{"compound": "diffusion of the pair of substitutional Al and a vacancy on Ta sites along the Σ13 (31-40) twin boundary in WC-type TaN", "method": "DFT-r2SCAN", "remark": "not checked against measurements; not relaxed in its magnetic state", "migration barrier along the easiest direction, referenced to bulk [eV]": -0.50, "migration barrier in the easiest direction minus the bulk's, plus the segregation energy [eV]": -2.50}
{"compound": "diffusion of the Ti self-interstitial along the coincidence interface of C54 TiSi2(001) with N-terminated wurtzite AlN(000-1)", "system": "matched at 4:9 surface cells, rotated by 0.1°, AlN strained by 2.5% and 1.9%, with a the shortest axis and c the longest", "method": "DFT-PBEsol", "remark": "the same calculation in r2SCAN missed its lab check; an idealized interface; the defect's lowest form includes an antisite, and might come apart; a path might leave an antisite behind", "migration barrier along the easiest direction, referenced to bulk [eV]": 0.15, "migration barrier in the easiest direction minus the bulk's, plus the segregation energy [eV]": -2.92}
{"compound": "diffusion of the pair of substitutional Ti and a vacancy on Al sites along the Σ5 (310)[001] symmetric tilt grain boundary in L12 Al3Sc", "method": "DFT-r2SCAN", "remark": "not checked against measurements; not relaxed in its magnetic state", "migration barrier along the easiest direction, referenced to bulk [eV]": 0.69, "migration barrier in the easiest direction minus the bulk's, plus the segregation energy [eV]": -1.64}